Calculated properties

At the r2SCAN on HSE06 geometries level, Ge on Ga's site next to a vacancy of Ga in wurtzite GaN in P63mc (charge -1, spin 1/2, about Cs symmetry, nucleus: Ga with 4 N at 1.92 to 1.97 Å, 1.92 Å from the atom with the most spin) (remark: the isotropic part lacks core polarization; in a test radical the isotropic part was over 25% off the all-electron value) shows an A_iso(⁶⁹Ga) of -97.4 MHz and an anisotropic part (A∥ − a_iso)/2 of the ⁶⁹Ga hyperfine interaction of 1.09 MHz.